Compound	Symmetry	Theory	Result
Ba2Pd	P-3m1	optB86b-vdW	volume 43.6 Å³ per atom
WTaSr2O6	I4/m	HSE06	calculated direct band gap 1.23 eV
V6MnMg7O14	R-3	r2SCAN+U	site magnetic moment (max.) 4.21 μ_B; magnetic polarization J 0.00 T; energetic preference for ferromagnetism over the lowest-lying alternative ordering -224 meV per magnetic atom
TcTaSrKO6	Cmmm	r2SCAN	G-modulus 115 GPa; Young's modulus 287 GPa
Co6Ni6H5	P-3m1	r2SCAN	B0 214 GPa
Ni5SbSe2	I4/mmm	r2SCAN	formation energy -0.25 eV per atom
ZnHgSe2	C2/c	r2SCAN	volume 24.9 Å³ per atom
ScTiFeCo3GaAl	R3m	r2SCAN	net spin moment 0.00 μB per atom